{"compound": "strontium rhodium arsenide SrRh2As2", "space_group": "P21/c", "method": "GGA-PBEsol", "ΘD (elastic) [K]": 275.9}
{"compound": "rubidium copper fluoride Rb2CuF5", "space_group": "P4/mmm", "method": "LC-ωPBE", "calculated E_LUMO − E_HOMO [eV]": 8.920, "largest local spin magnetic moment μ_spin [μ_B]": 1.288}
{"compound": "strontium aluminum oxide SrAl4O7", "space_group": "C2/c", "system": "vanadium dopant on a Sr site, sublattice concentration 1/4", "method": "r²SCAN", "total spin moment per cell [μ_B]": 3, "largest local spin magnetic moment μ_spin [μ_B]": 2.514}
{"compound": "intermetallic SrMgLaIn", "space_group": "P4mm", "system": "(110) face, film 8.4 angstroms in thickness", "method": "r²SCAN", "surface formation energy [J/m2]": 0.65}